DFT results

crystal	system	theory	remark	net s spin on the atom (in its PAW sphere) [electrons]	net p spin on the atom (in its PAW sphere) [electrons]
amorphous InGaZnO4 (cooled at 3 K/ps)	O atom (neighbours Ga at 1.85 Å (which has 3 O), Ga at 1.89 Å (5 O), Zn at 1.94 Å (5 O); 3.2 Å from the defect) at an O vacancy holding one H (charge 0; as H on metal; the missing O was bonded to 1 In, 1 Ga and 2 Zn; nearest metals Ga at 1.8 Å, Zn at 2.1 Å, In at 2.4 Å, Zn at 2.5 Å and Ga at 3.5 Å)	LAK on r²SCAN geometries	a learned potential made the glass; it may ionize in a larger cell; this form is never the stable one in HSE06	0.006	0.060